Simulation summary

Task: estimate the DD-PBE0 on HSE06 geometries result for a nearest-neighbor V_O–V_O pair in α-quartz silicon dioxide (P3₂21, no. 154) (charge -1, spin 1/2, about C2 symmetry, nucleus: O with 2 Si at 1.61 Å, 3.67 Å from the atom with the most spin, mean of 2 alike).
Answer: isotropic part of the ¹⁷O hyperfine tensor -6.31 MHz, ¹⁷O axial hyperfine parameter b with A∥ = a + 2b -0.69 MHz, nuclear quadrupole coupling constant of ¹⁷O -5.67 MHz and integrated spin magnetization in the atom's Voronoi volume 0.017 electrons

Q: What does r²SCAN on HSE06 geometries give for interstitial Hf in monoclinic HfO2 (P21/c) (charge +3, spin 1/2, about C1 symmetry, nucleus: O with 3 Hf at 2.00 to 2.08 Å, 3.98 Å from the atom with the most spin) (remark: in a test radical the isotropic part was over 25% off the all-electron value)?
A: The isotropic part of the ¹⁷O hyperfine tensor is -2.57 MHz and the ¹⁷O axial hyperfine parameter b with A∥ = a + 2b is -2.68 MHz.